DFT results

Formula & Space group & Theory & Remark & E$_f$ [eV/atom] \\
\hline
In$_2$AlPAs$_2$ & I-4m2 & PET-MAD-S 1.6 (machine-learned potential) & - & -0.45 \\
YAl$_4$BN$_6$ & P3m1 & rSCAN & doubtful: it includes the strain energy of another functional's geometry & -1.25 \\
ZrNbMoN$_3$ & P2$_1$/m & PBEsol & - & -1.27 \\
Ru$_4$Rh$_2$CoNiAl$_8$ & Cmmm & SevenNet-l3i5 (machine-learned potential) & - & -0.81 \\
ScBN$_2$ & P-6m2 & rev-vdW-DF2 & - & 0.21 \\
Ge$_3$Si$_3$N$_8$ & R3 & r2SCAN & doubtful: it includes the strain energy of another functional's geometry & -0.65 \\
SbPbS$_2$ & P6$_3$/mmc & RPBE & doubtful: it includes the strain energy of another functional's geometry & -0.03 \\
ZrNbO$_4$ & R-3m & r2SCAN & doubtful: it includes the strain energy of another functional's geometry & -3.14 \\